DFT results

- rhombohedral Al2 Hf5 N3 (R-3m): r2SCAN hyperbolic bandwidth 0.00 eV, metric chroma (C*) 3, CIELAB lightness 79, redness (a*) 2, colour coordinate b* 2, minimum plasma energy over polarizations 2.80 eV
- BaPt2Ga2 (I4/mmm): r2SCAN hyperbolic bandwidth 0.00 eV, metric chroma (C*) 11, CIELAB lightness 80, redness (a*) 1, colour coordinate b* 11, minimum plasma energy over polarizations 3.56 eV
- ThOs2SiC (Cmcm): r2SCAN hyperbolic bandwidth 0.00 eV, metric chroma (C*) 2, CIELAB lightness 73, redness (a*) 2, colour coordinate b* 0.00, minimum plasma energy over polarizations 1.91 eV
- tetragonal yttrium nickel borocarbide (YNi2B2C) (I4/mmm): r2SCAN hyperbolic bandwidth 0.00 eV, metric chroma (C*) 4, CIELAB lightness 76, redness (a*) 4, colour coordinate b* -2, minimum plasma energy over polarizations 4.34 eV
- orthorhombic Lu2 Ni1 Sn6 (Cmmm): r2SCAN+rVV10 hyperbolic bandwidth 0.00 eV, metric chroma (C*) 4, CIELAB lightness 83, redness (a*) -1, colour coordinate b* 4, minimum plasma energy over polarizations 3.57 eV
- Ti3SiC2 (P63/mmc): r2SCAN hyperbolic bandwidth 0.00 eV, metric chroma (C*) 2, CIELAB lightness 77, redness (a*) 0.00, colour coordinate b* 2, minimum plasma energy over polarizations 4.02 eV
- CaAgZn (Pnma): r2SCAN hyperbolic bandwidth 0.00 eV, metric chroma (C*) 2, CIELAB lightness 88, redness (a*) -2, colour coordinate b* 1, minimum plasma energy over polarizations 4.51 eV
- tetragonal Ca1 Cu4 Sn2 (I4/mcm): r2SCAN hyperbolic bandwidth 0.00 eV, metric chroma (C*) 1, CIELAB lightness 78, redness (a*) 0.00, colour coordinate b* -1, minimum plasma energy over polarizations 4.92 eV
- tetragonal Mg2 Y2 Zn1 (I4/mmm): r2SCAN hyperbolic bandwidth 0.00 eV, CIELAB lightness 85, minimum plasma energy over polarizations 3.10 eV
- tetragonal Ba2 Bi3 Li1 (I4mm): r2SCAN+rVV10 hyperbolic bandwidth 1.63 eV, metric chroma (C*) 15, CIELAB lightness 60, redness (a*) 13, colour coordinate b* -8, minimum plasma energy over polarizations 0.39 eV
- tetragonal Ac1 As1 Bi1 Mg1 (I4/mmm): r2SCAN+rVV10 hyperbolic bandwidth 0.00 eV, metric chroma (C*) 8, CIELAB lightness 68, redness (a*) 8, colour coordinate b* 0.00, minimum plasma energy over polarizations 1.69 eV
- W4TcSiB2 (I4/mcm): r2SCAN hyperbolic bandwidth 0.00 eV, metric chroma (C*) 14, CIELAB lightness 83, redness (a*) 5, colour coordinate b* 13, minimum plasma energy over polarizations 4.55 eV